crystal, space group, functional, remark, result
K2NiF4-type distrontium ruthenate, -, PBEsol+DMFT, -, largest lasting moment of a d shell in the paramagnet 0.847 μB; largest instantaneous moment of a d shell 1.736 μB; mass enhancement of the quasiparticles 1.938
SrAg2SnS3Se, No. 3, SevenNet-0 (machine-learned potential), -, volume 25.5 Å³/atom
K2CaPbI6, No. 225, MGGAC, -, mean electron mass 0.41 m_e
germyl chloride, No. 36, DFT-LDA, doubtful, hole mass (harmonic mean over directions) 1.542 m_e